Simulation summary

a-Si₃N₄ slab terminated by NH₂ (4.3 nm⁻²) and NH (4.3 nm⁻²), reaction [C2H3O2]* + Ru(tmm)(CO)3 → [C2H3O2]Ru(tmm)(CO)2* + CO (Ru(tmm)(CO)3 = tricarbonyl(trimethylenemethane)ruthenium) at a full inhibitor layer of acetic acid (bound by AcOH + NH2* → C2H3O2* + NH3; 4.3 per nm²), less one molecule per cell,, cell footprint 1.16 nm² / r2SCAN+rVV10 (remark: not checked against measurements; an unconfirmed saddle; its edge-sharing tetrahedra may be unusually reactive; one patch of a glass that a learned potential made; the slab has a lower form) / transition-state energy referenced to the reactants at infinite separation: 1.07 eV / reaction barrier from the adsorbed state: 1.77 eV
a-Al₂O₃ with an OH site density of 7.2 sites/nm², reaction [C6H13S]* + MoO2Cl2 → Cl* + [C6H13S]MoO2Cl at a full inhibitor layer of hexanethiol (bound by HexSH + OH* → C6H13S* + H2O; 4.5 per nm²), cell footprint 1.11 nm² / ωB97M-V//r2SCAN+rVV10 (remark: not checked against measurements; from a constrained structure, not a true saddle; one patch of a glass that a learned potential made; the slab has a lower form) / transition-state energy referenced to the reactants at infinite separation: -0.14 eV / reaction barrier from the adsorbed state: 0.40 eV
a-HfO₂ with an OH site density of 6.7 sites/nm², reaction O-[C6H11]* + HfCp(NMe2)3 → O-Hf(C5H5)(NMe2)2* + [C6H11]NMe2 (HfCp(NMe2)3 = (cyclopentadienyl)tris(dimethylamido)hafnium) at a full inhibitor layer of 3-hexyne (bound by hexyne + H* → C6H11*; 2.5 per nm²), cell footprint 1.19 nm² / optB88-vdW//r2SCAN+rVV10 (remark: not checked against measurements; a higher saddle may lie on the way; an unconfirmed saddle; one patch of a glass that a learned potential made) / transition-state energy referenced to the reactants at infinite separation: 1.39 eV / reaction barrier from the adsorbed state: 2.40 eV
amorphous SiO2 with 4.1 OH per nm², reaction Ru(tmm)(CO)3 → Ru(tmm)(CO)2* + CO (Ru(tmm)(CO)3 = tricarbonyl(trimethylenemethane)ruthenium) at a full inhibitor layer of butyltrihydroxysilane (bound by Si(nBu)(OH)3 + H* → SiC4H11O2* + H2O; 2.8 per nm²), 1.45 nm² cell / r2SCAN+rVV10 (remark: not checked against measurements; from a constrained structure, not a true saddle; one patch of a glass that a learned potential made; the slab has a lower form) / transition-state energy referenced to the reactants at infinite separation: 2.57 eV / reaction barrier from the adsorbed state: 3.26 eV / change in transition-state energy due to the inhibitor (inhibited − uninhibited, most favorable site on each): 1.54 eV